First-principles data

At the ωB97X-D3(BJ) level, the gas-phase oxidative addition CuI + CH3CH2I → Cu(C2H5)I2 (remark: a species has a lower, rearranged form; the path may end in a higher isomer of the product; a species is a high-lying triplet, not what would really form) shows a C-I distance (broken bond, in the product) of 4.19 Å, a C-I Mayer bond order (broken bond, in the product) of 0.00, a Cu-C distance (new bond in the product) of 2.02 Å, a Cu-C Mayer bond order (new bond in the product) of 0.68, a Cu-I distance (new bond in the product) of 2.48 Å and a Cu-I Mayer bond order (new bond in the product) of 0.70.